Simulation summary

Zn4YMg (No. 191), neutral V_Y center, 36-atom host supercell by HISS => density of states within about 0.4 eV of the Fermi level 0.384 states/eV per atom